At the r2SCAN+rVV10 level, C$_{7}$H$_{9}$NO$_{2}$S (P1) shows a n(N 2p) per atom summed over filled states of 4.3, a centroid of the occupied N 2p PDOS (E$_{VBM}$ = 0) of -4.55 eV, a n(S 3p) per atom summed over filled states of 1.5 and a centroid of the occupied S 3p PDOS (E$_{VBM}$ = 0) of -6.85 eV.

According to DFT-r2SCAN, SrGa$_{12}$O$_{19}$ (strontium hexagallate) (P6$_{3}$mc) has a n(Ga 4s) per atom summed over filled states of 0.5, a centroid of the occupied Ga 4s PDOS (E$_{VBM}$ = 0) of -5.88 eV, a n(Ga 4p) per atom summed over filled states of 0.7, a centroid of the occupied Ga 4p PDOS (E$_{VBM}$ = 0) of -3.73 eV, a n(O 2p) per atom summed over filled states of 5.0 and a centroid of the occupied O 2p PDOS (E$_{VBM}$ = 0) of -2.60 eV.

At the DFT-r2SCAN level, Y3Mg3PdAu2 (P-62m) shows a n(Y 4d) per atom summed over filled states of 2.3, an occupied Y 4d band center relative to the Fermi level of -2.02 eV, a n(Pd 4d) per atom summed over filled states of 9.6, an occupied Pd 4d band center relative to the Fermi level of -3.34 eV, a n(Au 5d) per atom summed over filled states of 9.6 and an occupied Au 5d band center relative to the Fermi level of -5.21 eV.

According to r2SCAN+rVV10, C$_{6}$H$_{13}$NO$_{3}$ (P-1) has a n(N 2p) per atom summed over filled states of 3.7 and a centroid of the occupied N 2p PDOS (E$_{VBM}$ = 0) of -6.61 eV.

According to DFT-r2SCAN, Sr3Mg7Zn2 (R-3m) has a n(Zn 3d) per atom summed over filled states of 10 and an occupied Zn 3d band center relative to the Fermi level of -7.41 eV.

At the DFT-r2SCAN level, intermetallic FeIr$_{2}$ (C2/m) shows a n(Fe 3d) per atom summed over filled states of 6.5, an occupied Fe 3d band center relative to the Fermi level of -3.47 eV, a n(Ir 5d) per atom summed over filled states of 7.9 and an occupied Ir 5d band center relative to the Fermi level of -3.66 eV.

At the r2SCAN+rVV10 level, SrTe2 (C2/c) shows a n(Te 5s) per atom summed over filled states of 1.9, a centroid of the occupied Te 5s PDOS (E$_{VBM}$ = 0) of -10.61 eV, a n(Te 5p) per atom summed over filled states of 4.7 and a centroid of the occupied Te 5p PDOS (E$_{VBM}$ = 0) of -2.06 eV.

According to DFT-r2SCAN, Ba$_{2}$V$_{2}$O$_{7}$ (barium pyrovanadate) (P-1) has a n(Ba 5p) per atom summed over filled states of 5.9, a centroid of the occupied Ba 5p PDOS (E$_{VBM}$ = 0) of -9.94 eV, a n(V 3d) per atom summed over filled states of 2.9, a centroid of the occupied V 3d PDOS (E$_{VBM}$ = 0) of -2.86 eV, a n(O 2p) per atom summed over filled states of 4.9 and a centroid of the occupied O 2p PDOS (E$_{VBM}$ = 0) of -1.77 eV.

At the DFT-r2SCAN level, intermetallic TaNbVRu (F-43m) shows a n(Ta 5d) per atom summed over filled states of 3.9, an occupied Ta 5d band center relative to the Fermi level of -2.46 eV, a n(Nb 4d) per atom summed over filled states of 4.2, an occupied Nb 4d band center relative to the Fermi level of -2.48 eV, a n(V 3d) per atom summed over filled states of 4.0 and an occupied V 3d band center relative to the Fermi level of -1.37 eV.

At the r2SCAN+rVV10 level, Na$_{2}$Mg(H$_{2}$P$_{2}$O$_{7}$)$_{2}$·4H$_{2}$O (P2$_{1}$/m) shows a n(H 1s) per atom summed over filled states of 0.4, a centroid of the occupied H 1s PDOS (E$_{VBM}$ = 0) of -6.47 eV, a n(P 3p) per atom summed over filled states of 1.1, a centroid of the occupied P 3p PDOS (E$_{VBM}$ = 0) of -5.24 eV, a n(O 2p) per atom summed over filled states of 5.0 and a centroid of the occupied O 2p PDOS (E$_{VBM}$ = 0) of -2.83 eV.

According to DFT-r2SCAN, intermetallic YIr$_{2}$Al$_{2}$ (P4/nmm) has a n(Y 4d) per atom summed over filled states of 1.8, an occupied Y 4d band center relative to the Fermi level of -2.95 eV, a n(Ir 5d) per atom summed over filled states of 8.2, an occupied Ir 5d band center relative to the Fermi level of -2.89 eV, a n(Al 3p) per atom summed over filled states of 2.1 and an occupied Al 3p band center relative to the Fermi level of -3.61 eV.

At the r2SCAN+rVV10 level, intermetallic AuSnBi$_{2}$ (P4/nmm) shows a n(Bi 6s) per atom summed over filled states of 1.9, an occupied Bi 6s band center relative to the Fermi level of -10.86 eV, a n(Bi 6p) per atom summed over filled states of 3.1 and an occupied Bi 6p band center relative to the Fermi level of -2.67 eV.